Calculated properties

[DFT-PBE] zirconium aluminum carbide (Zr5Al2C3) (C2/m), P incorporated on the C sublattice (site 2 of 2), 1 in 9 (remark: doubtful: it includes the strain energy of another functional's geometry): substitution energy E_sub = -0.1 eV
[DFT-PBEsol] palladium indium phosphide (Pd5InP) (P4/mmm), S incorporated on the P sublattice, 1 in 4: substitution energy E_sub = 1.3 eV
[PBE+D3] zinc silicate-II, Sb incorporated on the Zn sublattice, 1 in 8 (remark: doubtful: it includes the strain energy of another functional's geometry): substitution energy E_sub = 3.7 eV
[DFT-PBEsol] tin silicide (SnSi7) (P3m1), Al incorporated on the Sn sublattice, 1 in 4: substitution energy E_sub = -0.2 eV
[DFT-PBEsol] gallium aluminum phosphide (Ga3Al4P7) (R3m), Zn incorporated on the Ga sublattice (site 3 of 3), 1 in 9: substitution energy E_sub = 1.1 eV
[PET-OMat-S (machine-learned potential)] sodium thioarsenate (I-43m), Sn incorporated on the As sublattice, 1 in 4: substitution energy E_sub = 0.1 eV
[DFT-PBE] tantalum niobium germanide (Ta2NbGe6) (C222), W incorporated on the Ta sublattice, 1 in 8: substitution energy E_sub = 1.1 eV
[PET-OMat-S (machine-learned potential)] Cs2TiPS (P2/m), Se substituting for P, 1 in 5: substitution energy E_sub = -0.8 eV
[rev-vdW-DF2] rock-salt CsF (Fm-3m), Ba substituting for Cs, 1 in 16 (remark: doubtful: it includes the strain energy of another functional's geometry): substitution energy E_sub = 0.3 eV
[PET-OMAD-S (machine-learned potential)] BiTl2SbTe4 (P-1), Zn incorporated on the Tl sublattice, 1 in 8: substitution energy E_sub = 0.8 eV
[PET-MAD-S 1.6 (machine-learned potential)] Ge3Si (P3m1), P incorporated on the Ge sublattice (site 5 of 9), 1 in 27: substitution energy E_sub = 0.3 eV
[PET-OMAD-S+D3(BJ) (machine-learned potential)] HfZrS2Se2 (Pm), Sb substituting for Se (next to 2 Hf and 1 Zr), 1 in 8: substitution energy E_sub = 2.4 eV
[DFT-r2SCAN] SiGe (R-3m), Sn substituting for Ge (next to 4 Ge), 1 in 16: substitution energy E_sub = 0.5 eV
[DFT-r2SCAN] lanthanum yttrium aluminum oxide (LaYAl2O6) (R32), Pb incorporated on the Al sublattice, 1 in 8: substitution energy E_sub = 9.3 eV
[LAK] InGa3Se4 (P3m1), Al substituting for In, 1 in 4 (remark: doubtful: it includes the strain energy of another functional's geometry): substitution energy E_sub = -0.5 eV
[DFT-PBE] zirconium nitride (Zr2N) (P42/mnm), Sn incorporated on the Zr sublattice, 1 in 16: substitution energy E_sub = 3.0 eV